First-principles data

Within WC, Cs2SrMnBr6 (P-3m1) (remark: doubtful: it includes the strain energy of another functional's geometry) is found to have an E$_{form}$ of -1.86 eV/atom.

Within DFT-PBEsol, NaLi3Au4Br8 (R-3m) is found to have an E$_{form}$ of -0.84 eV/atom.

monoclinic Sn$_2$NbTe$_3$SSe$_2$ (Cm, monoclinic) was studied in r²SCAN+D3(BJ), where its E$_{form}$ equals -0.44 eV/atom.

Ti8In2C3N3 (P-3m1) was studied in PET-OMAD-S (machine-learned potential), where its E$_{form}$ equals -1.24 eV/atom.